compound & space group & case & method & result \\
\hline
Li2CaSiSe4 & I-42m & - & r²SCAN+rVV10 & elastic shear modulus 20 GPa; elastic modulus 52 GPa \\
LaCu2Al3 & P6/mmm & - & r²SCAN, from the Fermi surface & ⟨ω_p⟩ 4.47 eV \\
CaZn11 & I41/amd & - & DFT (PBEsol) & atomic volume 15.2 Å³ per atom \\
CaZn2N2 & P-3m1 & (0001) surface & r2SCAN meta-GGA & E_vac − E_VBM 3.88 eV \\
Mn2VO5 & C2/c & - & HSE06 hybrid DFT & atomic volume 12.2 Å³ per atom \\
LaCo2Ge2 & I4/mmm & (116) facet & r2SCAN meta-GGA & E_surf 1.26 J/m^2 \\
ZnInAsSe & R3m & - & HSE06+D3 & heat of formation -0.51 eV per atom \\
Cu8Sn & I4/mmm & (411) facet & r2SCAN meta-GGA & E_surf 1.34 J/m^2 \\